{"compound": "NiAl (CsCl structure) Σ3 (112)[1-10] STGB containing Sn substituted for Al", "system": "solute concentration per unit boundary area: 1.24 nm⁻²", "method": "LAK + Landauer transport", "remark": "the same calculation in r2SCAN missed its lab check on pure metals' clean boundaries; may not be converged", "increase in resistance-area product over the clean boundary [fΩ m²]": 0.020, "specific resistance [fΩ m²]": 0.326, "average reflection probability R [%]": 25.4, "Landauer conductance divided by cross-sectional area [×10¹⁵ S/m²]": 0.7797}
{"compound": "amorphous In-Ga-Zn oxide (In:Ga:Zn = 3:1:2)", "system": "Zn atom (bonded to 4 O; 3.41 Å from the defect) at an O vacancy (charge +2; the missing O was bonded to 2 In and 1 Ga; nearest metals In at 2.2 Å, In at 2.5 Å, Ga at 3.0 Å, Ga at 3.1 Å and In at 3.3 Å)", "method": "r²SCAN", "remark": "not checked against measurements; a learned potential made the glass; includes a lasting rearrangement of the glass; without the cell's charged background, about 0.2 eV higher per unit of positive charge; with the core hole its sign may differ", "initial-state Zn 1s binding energy relative to the average for zinc in the defect-free film [eV]": -0.34, "Zn 1s binding energy shift without final-state effects, relative to the same atom in the absence of the defect [eV]": -0.35}
{"compound": "gaseous Mo(dmae)2", "system": "name: bis(2-dimethylaminoethoxo)molybdenum", "method": "B2GP-PLYP-D3(BJ)//ωB97X-D3(BJ)", "remark": "a ground state's spin is unsure", "triplet–quintet electronic energy gap, E(triplet) − E(quintet) [eV]": 0.13}
{"compound": "NH2/NH-terminated amorphous Si3N4 (4.3 NH2/nm², 4.3 NH/nm²)", "system": "MoO2Cl2 adsorbed on a full inhibitor layer of CF3C2H4SH (bound by CF3C2H4SH + NH2* → C3H4SF3* + NH3; 3.4 per nm²), supercell area of 1.16 nm²", "method": "transition-state theory on r²SCAN+rVV10", "remark": "not checked against measurements; one patch of a glass that a learned potential made; the slab has a lower form; with estimated vibrations", "log10[k_des,mol (s⁻¹)] at 250 °C": 12.4}
{"compound": "Rh (metallic rhodium)", "space_group": "Fm-3m", "system": "B-steps, running along a close-packed direction with triangular microfacets, on the (111) surface, unreconstructed, monatomic step, from vicinal (553), terrace width 10.0 Å", "method": "r²SCAN+rVV10 on rescaled PBEsol geometries", "remark": "run without spin, though a magnetic state lies lower; such dipoles came out smaller than the few measured ones", "step dipole moment per repeat unit (positive when it reduces the work function) [D]": 0.208}
{"compound": "HfO2(-111) (monoclinic, hydroxylated, 2.3 terminal OH nm⁻² + 2.3 bridging OH nm⁻²)", "system": "O atom (bonded to C, and to Hf of the surface) of intact adsorbed MeCHO, adsorbed at an areal density of 0.76/nm²", "method": "r²SCAN on r²SCAN+rVV10 geometries", "remark": "a bond of the surface opens", "atoms-in-molecules (AIM) charge on O in the ground state [e]": -1.25, "final-state Bader charge of O, including the core-hole charge [e]": -0.72, "screening electrons gained by the adsorbate with the core hole (Bader count, which overstates charge transfer)": 0.34}
{"compound": "gaseous SiF3(OSiH3)⁻", "system": "doublet, anion of: trifluoro(siloxy)silane", "method": "ωB97X-D3(BJ)", "remark": "the ion is at best metastable", "shortest centre–ligand Si–F bond distance [Å]": 1.636, "longest Si–F distance from the central atom to a ligand [Å]": 1.680, "center–ligand internuclear distance R(Si–O) [Å]": 1.746, "smallest F-Si-F angle (at the central atom) [degrees]": 95, "largest F-Si-F angle (at the central atom) [degrees]": 104, "smallest F-Si-O angle (at the central atom) [degrees]": 96}
{"compound": "PtAl", "space_group": "P213", "system": "O substituting for Al in an off-center position", "method": "LAK + defect scattering theory", "remark": "not checked against measurements; only the initial slope, as a whole at.% may add far less; spin-orbit coupling would change it", "residual resistivity increase per at.% of defects, dilute limit [μΩ cm per at.%]": 144}
{"compound": "cubic boron phosphide", "system": "Sb_B center", "method": "r²SCAN with HSE06 band edges", "remark": "an unsure finite-size correction", "(2+/+) CTL above the VBM [eV]": 1.09, "(2+/+) CTL below the CBM [eV]": 0.87}
{"compound": "gaseous TeBr3", "system": "name: tellurium tribromide", "method": "ωB97X-D3(BJ)", "vibrational zero-point energy [eV]": 0.059}
{"compound": "Si(001)-(2×1)-Cl surface with the in-plane lattice strained −1.5% from its unstrained value", "system": "reaction SiH4(g) + Cl* → H* + SiH3Cl(g) (exchange with a surface group; the two bonds swap partners) at a surface Si atom, surface supercell of 2.29 nm²", "method": "transition-state theory on ωB97M-V//r²SCAN+rVV10 with a CCSD(T) cluster correction", "remark": "not checked against measurements", "log10 of the reaction rate per free site in s⁻¹ from the gas at 1 Torr and 400 °C": -9.8, "log10 of the reaction rate per free site in s⁻¹ from the gas at 1 Torr and 600 °C": -6.8, "log10 of the reaction rate per free site in s⁻¹ from the gas at 1 Torr and 800 °C": -4.9, "log10 of the reaction rate per free site in s⁻¹ from the gas at 1 Torr and 1000 °C": -3.6}
{"compound": "Co6/Pt(111)", "system": "not reacted with the substrate", "method": "RPBE", "remark": "the same calculation in r2SCAN+rVV10 missed its lab check", "energy of the heaped or upright form less the flat-lying form [eV]": 0.51}
{"compound": "the third transition state in the aqueous cleavage of the Si-Si bond of Si(SiH3)2(OH)-SiH3 (a cluster model of silicon) by HF2⁻", "system": "3 further explicit waters, etchant at 1 mol/L, associative path; at this point: 2 H transfers", "method": "B3LYP-D4/C-PCM", "d(Si–Si) for the bond to the leaving group [Å]": 4.023, "modulus of the imaginary frequency ω_i [cm⁻¹]": 419}
{"compound": "aqueous cleavage of the Si-As bond of SiH2(OH)-AsH2 (a cluster model of arsenic-doped silicon) by F⁻", "system": "3 added explicit waters, c(etchant) = 1 mol/L, along the associative path", "method": "DLPNO-CCSD(T)/CBS//B3LYP-D4 plus ωB97M-V/SMD solvation", "remark": "this method missed its lab check", "relative Gibbs energy of the post-reaction complex (25 °C, separated reactants as zero) [kJ/mol]": -43.6}
{"compound": "amorphous In-Ga-Zn oxide (In:Ga:Zn = 1:1:4)", "system": "12 Ga atoms, defect-free, quenched sample 2", "method": "r²SCAN with semicore states", "remark": "such values missed their lab check; a learned potential made the glass", "average absolute nuclear quadrupole coupling constant C_Q of ⁷¹Ga across all sites [MHz]": 16.7, "mean absolute ⁷¹Ga C_Q of the 11 GaO4 sites [MHz]": 16.3}
{"compound": "the gas-phase dissociative ionization e⁻ + POI2 → POI⁺ + I + 2 e⁻", "method": "CCSD(T)//ωB97X-D3(BJ)", "remark": "not checked against measurements", "0 K thermochemical threshold energy [eV]": 10.13}
{"compound": "SiFI2 on Si-terminated tetragonal WSi2(112)", "method": "optB88-vdW//rev-vdW-DF2", "remark": "the same calculation in rev-vdW-DF2 missed its lab check; the surface itself rearranges; some starts fell apart, so it may be short-lived", "formation energy relative to HF(g), SiH4(g), HI(g) and H2(g) [eV]": -4.02}
{"compound": "the gas-phase dissociative electron attachment e⁻ + CBrI → CBr⁻ + I", "method": "ωB97M-V//ωB97X-D3(BJ)", "remark": "not checked against measurements", "0 K thermochemical threshold energy [eV]": 0.46}
{"compound": "TiSi2", "space_group": "Fddd", "system": "C54 structure, axes b < a < c, in biaxial tension in (100), equal strains in the plane, free along its normal", "method": "GGA-PBEsol", "mean in-plane Cauchy stress at a biaxial strain of 0.8% [GPa]": 3.56, "mean in-plane Cauchy stress at a biaxial strain of 2% [GPa]": 8.35, "mean in-plane Cauchy stress at a biaxial strain of 4% [GPa]": 14.9, "mean in-plane Cauchy stress at a biaxial strain of 6% [GPa]": 20.0, "mean in-plane Cauchy stress at a biaxial strain of 8% [GPa]": 23.7}
{"compound": "reaction H2O* + O* → 2 OH* on Si-terminated IrSi(011) (axes b < a < c)", "method": "r²SCAN+rVV10//rev-vdW-DF2", "remark": "the same calculation in rev-vdW-DF2 missed its lab check", "E_a relative to separately adsorbed reactants [eV]": 0.16}
{"compound": "MoCl adsorbed on Mo/Si-terminated tetragonal MoSi2(110)", "method": "r²SCAN+rVV10//rev-vdW-DF2", "remark": "the same calculation in rev-vdW-DF2 missed its lab check", "formation energy, ΔE_form, using solid Mo, HCl gas and H2 gas as references [eV]": -0.25}
{"compound": "the gas-phase ion-pair formation e⁻ + Mo(iPrCp)H2 → MoH2⁺ (rearranged) + iPrCp⁻ + e⁻", "method": "ωB97M-V//ωB97X-D3(BJ)", "remark": "not checked against measurements", "0 K thermochemical threshold energy [eV]": 8.80}
{"compound": "ZB gallium(III) arsenide", "system": "Vac_Ga-O_As associate, minimum-energy configuration at every charge state", "method": "DD-r²SCAN", "(0/−) CTL above the VBM [eV]": 0.27, "pressure dependence of the (0/-1) level above E_V, d(E_T − E_V)/dP [meV/GPa]": -9, "pressure coefficient of the (0/-1) transition level relative to the conduction band, as depth below the CBM [meV/GPa]": 123}
{"compound": "the reaction CH3NH2* → CH3NH* + H* on Hf/N-terminated HfN(100)", "method": "harmonic transition-state theory on rev-vdW-DF2", "remark": "this method missed its lab check on barriers; the program warned about an electronic state; the barrier may be too low, as DFT didn't follow the whole path", "log10 of the forward rate coefficient in s⁻¹ at 200 °C": 3.2, "log10 of the forward rate coefficient in s⁻¹ at 300 °C": 4.9, "log10 of the forward rate coefficient in s⁻¹ at 400 °C": 6.1, "log10(k_rev/s⁻¹) at 300 °C, per site at unit coverages": 0.9, "reactive sticking coefficient at 300 °C (log10)": -1.5}
{"compound": "amorphous In-Zn-O with In:Zn = 1:1", "system": "In atom (bonded to 6 O at 2.15 to 2.39 Å), defect-free, melt-quenched sample 1", "method": "r²SCAN", "remark": "such values missed their lab check, which had only other elements; a learned potential made the glass", "C_Q (e²qQ/h) of ¹¹⁵In [MHz]": 146, "EFG asymmetry parameter η": 0.42}
{"compound": "the gas-phase dissociation CuCp(PF3) → Cu(PF3) + Cp", "method": "r²SCAN-D4//ωB97X-D3(BJ)", "remark": "not checked against measurements", "BDE(0 K) [eV]": 3.92}
{"compound": "zinc-blende SiGe", "system": "Ir_Si center, ordered alloy, lowest-energy configuration for each charge state", "method": "DD-r²SCAN", "remark": "the same atoms are lower as another defect; the spin is unsure; not checked against measurements", "lowest eigenvalue of the elastic dipole tensor in charge state -1, with the Fermi level at the VBM (positive for lattice expansion) [eV]": -6.0, "intermediate principal value of the elastic dipole tensor (positive = expansive) for charge state -1, Fermi level at the VBM [eV]": -5.0, "highest principal component of the elastic dipole tensor, P_max (charge state -1, Fermi level at the valence band maximum, positive for expansion of the host) [eV]": 10.0}
{"compound": "TS1 for Ge-O hydrolysis of GeCl3-OGeH3 (GeO2 cluster model) in water", "system": "3 further explicit waters, in pure water, associative path; at this point: Ge-O forms", "method": "B3LYP-D4/C-PCM", "remark": "the vibrations don't confirm a saddle", "Ge(central)–O(leaving) bond length [Å]": 1.741, "modulus of the imaginary frequency ω_i [cm⁻¹]": 20, "bond-forming Ge–O distance [Å]": 2.952, "entering group–reaction centre–leaving group angle [°]": 74}
{"compound": "beta-silicon carbide", "system": "Y_C center, chemical potentials referenced to the elemental phases", "method": "HSE", "remark": "a hybrid suits this metal reservoir poorly; not checked against measurements", "ΔE_f(q = 0) with the Fermi energy at the VBM [eV]": 10.24}
{"compound": "gas-phase dissociation Ta(OEt)5⁺ → Ta(OEt)4⁺ + OEt", "method": "ωB97M-V//ωB97X-D3(BJ)", "remark": "not checked against measurements; a structure keeps a stray imaginary mode", "0 K dissociation energy [eV]": 0.70}
{"compound": "a 4-layer stack of InSe in AbbA BaaB AccA CaaC stacking", "system": "sites lettered from the bottom, anions in capitals", "method": "r²SCAN+rVV10", "remark": "not checked against measurements", "areal binding energy per interlayer interface [meV Å⁻²]": 14.84, "ΔV (top vacuum − bottom vacuum) [mV]": -0.7, "2D sheet polarization normal to the plane (positive toward the top) [pC/m]": -0.006}
{"compound": "Ta2AlC MAX phase", "space_group": "P63/mmc", "system": "crystal structure from r2SCAN", "method": "r²SCAN + SOC + Boltzmann transport with a constant mean free path", "remark": "the same calculation in r2SCAN missed its lab check; so anisotropic that a polycrystal's value can lie far from the mean", "weak-field ordinary Hall coefficient at 295 K with the magnetic field along the a axis [×10⁻¹⁰ m³/C]": -4.17, "weak-field ordinary Hall constant at 295 K for a c-axis field (positive if hole-like) [×10⁻¹⁰ m³/C]": -1.10, "orientation-averaged normal Hall coefficient at 295 K (low field, negative for n-type conduction) [×10⁻¹⁰ m³/C]": -3.15}